Computed values

formula & space group & case & functional & calculated band gap [eV] \\
\hline
CsSnClI2 & Pmmm & - & revTPSS & 1.75 \\
Li$_4$AgBr$_5$ & R$\bar{3}$m & with the lattice vectors of Li$_4$AgCl$_5$ & PBE & 3.41 \\
Pt$_3$NiGe$_2$Si$_2$ & Pm & biaxially strained by +0.8% in the (010) plane & vdW-DF-cx & 0.00 \\
H$_2$Cd$_2$SiO$_5$ & Imm2 & - & LDA & 2.08 \\